C1 N2 V1 Zr2 (010) surface (No. 44), 6.7 Å film / GGA-PBEsol / net moment 0.1 μB/atom
SrPdAl3 (I4mm), (100) surface, 10.8 Å film / GGA-PBEsol (remark: doubtful) / density of states within about 0.2 eV of the Fermi level 0.543 states/eV per atom
Ge3PO4F3 (P1), neutral O vacancy (site 2 of 4), 33-atom cell / HSE06 hybrid DFT / mean outward shift of the defect site's first shell of neighbours -0.294 Å / largest shift of a host atom 0.731 Å
Al3 La1 Si1 (No. 107), neutral vacancy on the aluminum sublattice (V_Al) (4-fold site), 25-atom cell / r2SCAN meta-GGA / mean outward shift of the defect site's first shell of neighbours -0.133 Å / largest shift of a host atom 0.244 Å